DFT results

Task: estimate the r²SCAN+U result for Cu7Cr8VO32 (P-1, no. 2) (remark: the magnetic order is undecided).
Answer: maximum local magnetic moment 1.28 μ_B, μ0M 0.08 T, magnitude of the spin polarization at the Fermi level 100 % and energy change from FM to the most stable non-FM ordering -12 meV per magnetic atom

Q: What does r2SCAN meta-GGA give for Gd7LuMo12O48 (Cm, no. 8) (remark: the magnetic order is undecided)?
A: The maximum local magnetic moment is 6.86 μ_B, the μ0M is 0.07 T and the energy change from FM to the most stable non-FM ordering is 0.0 meV per magnetic atom.

Q: What does r²SCAN+U give for Na12Co4NbO4(CO3)4(PO4)3 (P1, no. 1)?
A: The maximum local magnetic moment is 2.61 μ_B, the μ0M is 0.00 T and the energy change from FM to the most stable non-FM ordering is -3 meV per magnetic atom.

Task: estimate the r2SCAN meta-GGA result for Mn3FeP4 (Pm, no. 6).
Answer: maximum local magnetic moment 2.35 μ_B, μ0M 0.00 T, magnitude of the spin polarization at the Fermi level 0.00 % and energy change from FM to the most stable non-FM ordering -53 meV per magnetic atom